First-principles data

Q: What does DFT-r2SCAN give for Mg-site Se (SeMg) in tetragonal MgAl₂O₄ (No. 141) (on 1 of 4 sublattice sites)?
A: The substitutional energy is 8.73 eV.

Task: estimate the DFT-HSE06 result for Rb substituting for K (12-fold site) in K3CrO8 (I-42m) (1 in 6).
Answer: substitutional energy 0.13 eV

Q: What does DFT-PBEsol give for Ge-site Pd (PdGe) in stannite Cu₂CdGeSe₄ (No. 121) (on 1 of 5 sublattice sites)?
A: The substitutional energy is 1.14 eV.

Q: What does DFT (LDA) give for Pb substituting for In (6-fold site) in NiIn3 (P42/mnm) (1 in 24) (remark: doubtful: it includes the strain energy of another functional's geometry)?
A: The substitutional energy is 0.64 eV.

Q: What does r²SCAN+rVV10 give for Sn-site Pb (PbSn) (site 2 of 5) in orthorhombic Sn₇ZnO₈ (No. 38) (on 1 of 14 sublattice sites)?
A: The substitutional energy is 0.26 eV.

Q: What does DFT-PBEsol give for Ti-site Ga (GaTi) in C15 TiCo₂ (on 1 of 8 sublattice sites)?
A: The substitutional energy is 0.59 eV.

Task: estimate the DFT-HSE06 result for P substituting for Se (site 4 of 4) in W3ReSe8 (Imm2) (1 in 16) (remark: doubtful: it includes the strain energy of another functional's geometry).
Answer: substitutional energy -0.11 eV

Task: estimate the SevenNet-l3i5 (machine-learned potential) result for Ge-site Sb (SbGe) in cubic BaAuGe (No. 198) (on 1 of 8 sublattice sites).
Answer: substitutional energy -0.44 eV

Q: What does MACE-MPA-0 (machine-learned potential) give for Sn-site Mg (MgSn) in D019 Ti₃Sn (on 1 of 6 sublattice sites)?
A: The substitutional energy is 1.92 eV.

Task: estimate the optB88-vdW result for S-site N (NS) (site 1 of 5) in monoclinic Sn₃PtS₅Se₃ (No. 6) (on 1 of 10 sublattice sites) (remark: doubtful: it includes the strain energy of another functional's geometry).
Answer: substitutional energy 2.91 eV

Q: What does PET-MAD-S 1.6 (machine-learned potential) give for Hf substituting for Ta in C15 TaV2 (Fd-3m) (1 in 8)?
A: The substitutional energy is 0.62 eV.

Q: What does r²SCAN+D3(BJ) give for Hg-site In (InHg) (site 2 of 2) in orthorhombic CuHgSeBr (No. 51) (on 1 of 8 sublattice sites)?
A: The substitutional energy is 0.18 eV.

Q: What does DFT-r2SCAN give for Ga-site Cd (CdGa) (next to 3 As and 1 P) in orthorhombic Ga₃AlPAs₃ (No. 25) (on 1 of 12 sublattice sites) (remark: doubtful)?
A: The substitutional energy is 1.30 eV.

Q: What does DFT-HSE06 give for O-site N (NO) (next to 6 Ba) in tetragonal Ba₃NiO₅ (No. 140) (on 1 of 20 sublattice sites) (remark: doubtful: it includes the strain energy of another functional's geometry)?
A: The substitutional energy is 4.40 eV.

Q: What does PET-OMat-S (machine-learned potential) give for Ge substituting for P (8-fold site) in Sr3Cd2P4 (C2/m) (1 in 16)?
A: The substitutional energy is 1.01 eV.

Q: What does N12 give for Fe-site Cr (CrFe) in tetragonal Y₂FeIr₄P₃ (No. 115) (on 1 of 4 sublattice sites) (remark: doubtful: it includes the strain energy of another functional's geometry)?
A: The substitutional energy is -0.03 eV.